First-principles data

crystal  theory  work of separation W_sep [J/m2]  minimum atom–atom distance between film and substrate [Å]  interface dipole (ID) [eV]
Fm-3m BaF2(111) on F-43m InP(111)A, fit 3  r²SCAN+rVV10  0.647  2.35  -0.954
GaSb(100) [F-43m] grown on RuP2(101) [Pnnm]  r²SCAN+rVV10  2.16  2.56  0.325